{"compound": "Na₄IrO₄", "space_group": "I4/m", "method": "PBE", "magnetization M [μ_B/atom]": 0.3}
{"compound": "GdPtSb", "space_group": "F4̄3m", "method": "PBEsol", "magnetization M [μ_B/atom]": 2.3}